[DFT-PBEsol] NaAgAu2Se2 [C2/m]: enthalpy of formation = -0.26 eV atom⁻¹
[optB86b-vdW] BaMgPdSr [R3m]: calculated bandgap = 0.00 eV
[AFQMC] Al3BP4 [Pmm2]: cohesive energy = 4.398 eV atom⁻¹
[DFT (LDA)] Ba2MgCd3Ge4 [C222]: enthalpy of formation = -0.44 eV atom⁻¹
[SevenNet-0 (machine-learned potential)] ordered Si0.5Sn0.25Ge0.25 [Cc]: lowest zone-center optical phonon frequency (negative if imaginary) = 75.62 1/cm
[DFT-PBEsol] AlBN2 [Pmn21]: Hill shear modulus = 166.6 GPa, isotropic Young's modulus in the Voigt–Reuss–Hill (VRH) scheme = 411.2 GPa, VRH Poisson's ratio = 0.234, HV (empirical estimate) = 25.15 GPa, polycrystalline longitudinal sound velocity = 11.86 km s⁻¹
[MACE-MPA-0 (machine-learned potential)] L21 AlNi2Ta: lowest zone-center optical phonon frequency (negative if imaginary) = 120.4 1/cm
[DFT-r2SCAN] BHf3N [R3m]: atomic volume = 15.1 Å^3/atom